Calculated properties

## α-quartz SiO₂(0001) with a silanol number of 9.7 OH/nm² (all geminal), etch step (*O)2SiF2 + CHF3(g) → (*O)SiF3 + *OCHF2 (CHF3 breaking the Si-O back bond), cell area 1.44 nm²
r2SCAN+rVV10 results
remark: charges from the smooth valence density
total QTAIM charge of the gas-derived atoms at the transition state: -0.12 e
total Bader charge of the gas-derived atoms in the adsorbed product state: -0.27 e